First-principles data

According to r2SCAN+D3(BJ), Ga2NP in P3m1 has a mass per unit volume of 5.173 g/cm3, a mean nearest-neighbour (NN) spacing of 2.137 Å, a lattice parameter a of 3.424 Å, a lattice parameter c of 17.49 Å and a mean radius of the first coordination shell around the gallium site of 2.156 Å.